First-principles data

Task: estimate the rev-vdW-DF2 result for CH₃I on N/Ti-terminated TiN(100).
Answer: shortest bond from adsorbate I to surface Ti 3.05 Å, C-H bond length within the adsorbate 1.09 Å and C-I bond length within the adsorbate 2.17 Å

Q: What does rev-vdW-DF2 give for SiH₂I₂(ads) on TiSi(210) (Si-term., b < c < a) (remark: some starts fell apart, so it may be short-lived)?
A: The shortest bond from adsorbate I to surface Ti is 2.83 Å, the shortest bond from adsorbate Si to surface Ti is 2.53 Å, the shortest bond from adsorbate Si to surface Si is 2.77 Å, the shortest bond from adsorbate H to surface Ti is 1.83 Å, the longest I-Si bond length within the adsorbate is 2.78 Å and the longest Si-H bond length within the adsorbate is 1.66 Å.